Simulation summary

Compound, System, Theory, C-N interatomic distance [Å]
gaseous Hdmap, Hdmap: 1-dimethylamino-2-propanol, PBE0-D3(BJ), 1.45